Simulation summary

At the r2SCAN level, PdNi14Fe [Amm2] shows a net magnetic moment of 0.85 μB per atom.
According to r2SCAN, MnTi8Ge2 [Immm] has a net magnetic moment of 0.00 μB per atom.